Simulation summary

In6PNAs4 (space group Pmm2) (-2.4% biaxial strain in the (001) plane) was studied in PET-OMat-S (machine-learned potential), where its strain energy equals 7.218 meV atom⁻¹ and its mean in-plane normal stress in the tension-positive convention equals -1.897 GPa.